crystal	space group	case	functional	vacuum work function [eV]
V2IrB2	Pnnm	(031) surface	GGA-PBEsol	4.95